Task: estimate the rev-vdW-DF2 result for the band of the Mo-O stretch of O bonded to Mo (one mode per cell) at the reacting site before the step O-MoOCl3* + H2O → O-MoOCl2(OH)* + HCl (earlier: MoOCl4 binds at O-H and loses Cl as HCl) on α-cristobalite SiO2(101) with 4.9 single silanols per nm² (1.6 nm² cell) (remark: such values missed their lab check in r2SCAN+rVV10).
Answer: wave number (harmonic) 1019 cm^-1